Computed values

crystal, symmetry, functional, theoretical band gap Eg [eV]
Ca2(O2)Cl2, C2/m, evGW0, 7.91
Al5As3S3, Pmm2, HSE06, 2.25
rhombohedral TiMoP3O12, "R-3, No. 148", HSE06, 1.55
LaBO3, Pnma, HSE06, 6.68